Computed values

compound	symmetry	case	theory	remark	result	experiment
Ti5Mn7	P-3m1	(10-11) surface	r2SCAN	-	surface energy per unit area 2.1 J/m²	-
KRh2Ge2	I4/mmm	-	r2SCAN	-	magnetic moment 0.0 μ_B/atom	-
tetragonal Ba8Sb4H2O(114) slab	I4/mmm, No. 139	-	r2SCAN+rVV10	-	surface energy per unit area 0.6 J/m²	-
tetragonal SnAlCuSe4	I-4, No. 82	-	HSE06	-	calculated Eg^dir 1.59 eV; calculated band gap with SOC 1.51 eV	SnAlCuSe4 (tetragonal): band gap 1.9 eV
monoclinic Rh3SrP2(11-3) slab	C2/m, No. 12	-	r2SCAN	-	surface energy per unit area 1.2 J/m²	-
Cs2SiS3	C2/m	interstitial Na	r2SCAN, against HSE06's band edges	-	donor ionisation energy (EC − ED) 1.24 eV; depth of the deepest CTL from the closest band edge 1.24 eV	-
trigonal In2MgTe2Se2(0001) slab	P-3m1, No. 164	-	HSE06, as a correction to r2SCAN+rVV10	-	ionisation potential at the HSE06 level 5.73 eV; EA (HSE06, most stable surface) 3.63 eV	-
Y3GaC	Pm-3m	-	r2SCAN	-	shear modulus of elasticity 71 GPa; Young's modulus 167 GPa	-
orthorhombic BeCdTe2	Pna2_1, No. 33	-	a fit to the RPA's screening (on r2SCAN's bands)	-	range-separation parameter of the model dielectric function 1.18 Å⁻¹	-
cubic ZnPb15Te16(411) slab	Im-3m, No. 229	-	r2SCAN	perhaps lowered by a distortion	surface energy per unit area 0.2 J/m²	-
SmCoGa4	Cmcm	-	r2SCAN	4f moments left out	magnetic moment 0.0 μ_B/atom	-
tetragonal Ni5Co4	I4/mmm, No. 139	-	r2SCAN	-	maximum magnetic moment on an individual atom 1.98 Bohr magnetons; μ_0M_s 1.33 T; absolute value of the spin polarization at EF 73 %; energy by which FM order is favored over the best competing order 84 meV per magnetic atom	-
rhombohedral Ti3N2	R-3c, No. 167	-	PBEsol	-	shear modulus of elasticity 148 GPa; Young's modulus 370 GPa	-
cubic V2AlO4	Fd-3m, No. 227	-	r2SCAN	-	shear modulus of elasticity 91 GPa; Young's modulus 240 GPa	-
tetragonal HfCu4Te4	I-42m, No. 121	-	r2SCAN+rVV10	-	formation energy from the elements -0.3 eV per atom	-
orthorhombic Bi3Rh2Ca3	Cmcm, No. 63	-	r2SCAN+rVV10	-	lowest E_f (antisite pair) 1.80 eV	-